First-principles data

At the r2SCAN level, monoclinic Mo36N19 (Cm, #8) shows a ΔE vs. competing phases of 19 meV atom⁻¹ and a Fermi-level density of states of 0.45 per eV per atom.